Ca2EuI6 (C2/m) by r2SCAN+rVV10 => average volume per atom 41.6 Å^3/atom